Computed values

hexagonal SnSi7 (P6_3mc, no. 186) / r²SCAN+rVV10 / bulk modulus 89 GPa
CdSnS2 (R-3m) / DD-r²SCANH with spin-orbit coupling / excess of the least direct gap over the band gap by DD-r2SCANH 0.47 eV
monoclinic TlPO3 (P2_1/c, no. 14) / DFT-HSE06 / theoretical band gap 5.32 eV
orthorhombic WCoP (Pnma, no. 62), (111) facet, no spin / DFT-r2SCAN / surface energy 2.16 J/m2
hexagonal CaAs (P-62m, no. 189) / r²SCANh / magnetic moment 0.00 μB/atom
triclinic SrY15In15SiO48 (P1, no. 1) / DFT-HSE06 / volume 12.8 Å³/atom
PbZn26Te27 (F-43m) / DFT-HSE06 / theoretical band gap 1.36 eV
monoclinic Ag2HgGeSe3S (Cm, no. 8) / r²SCAN+rVV10 / density 6.30 g/cm³ / energy above competing phases 24 meV/atom / cohesive energy 3.02 eV/atom
hexagonal KHf8B18 (P6/mmm, no. 191) / DFT-r2SCAN / volume 10.3 Å³/atom
orthorhombic LiGa3O2N2 (Pmc2_1, no. 26) / DFT-r2SCAN (remark: no self-trapped carrier was found) / hole self-trapping energy 0.00 eV
hexagonal RbSc15O4 (P-6m2, no. 187) / DFT-r2SCAN / formation energy -1.21 eV/atom
orthorhombic BaYCuS3 (Cmcm, no. 63) / DFT-r2SCAN / density 4.61 g/cm³ / energy above competing phases -59 meV/atom / cohesive energy 5.14 eV/atom
hexagonal Y4Si9 (P-6, no. 174) / r²SCAN+rVV10 / magnetic moment 0.00 μB/atom
monoclinic Ta2FeOsAl2 (P2_1/m, no. 11), (001) facet / DFT-r2SCAN / work function 4.35 eV
monoclinic BiGeSe2I (C2/m, no. 12) / r²SCAN+D4 / exfoliation energy 25.6 meV/Å²
triclinic Lu15TaW7TcO48 (P1, no. 1) / DFT-r2SCAN / formation energy -3.22 eV/atom
rhombohedral WSeS (R3m, no. 160) / vdW-DF3-opt2 / density 8.54 g/cm³ / energy above competing phases 8 meV/atom
rhombohedral Ni7Al6Si2 (R-3m, no. 166), interstitial He / DFT-r2SCAN / binding energy of one added He atom -1.66 eV / volume that one added He atom takes up 3.8 Å³ / change of the cell's net moment with one He atom added 0.00 μB
Na2BaCuAlSi3 (Pmn21) / r²SCANh / volume 24.1 Å³/atom
trigonal HgCd2 (P-3m1, no. 164) / r²SCAN+rVV10 / volume 22.0 Å³/atom
rhombohedral Mg3Ti4GeO12 (R-3, no. 148) / DFT-r2SCAN / magnetic moment 0.00 μB/atom
cubic FeCo3Al4 (Im-3m, no. 229) / DFT-r2SCAN / magnetic moment 0.00 μB/atom
rhombohedral Ag3AlSb2S6 (R-3, no. 148), (11-20) facet / r²SCAN+rVV10 (remark: perhaps lowered by a distortion) / surface energy 0.49 J/m2
rhombohedral NaTlIn2Se4 (R-3m, no. 166) / r²SCAN+rVV10 / formation energy -0.83 eV/atom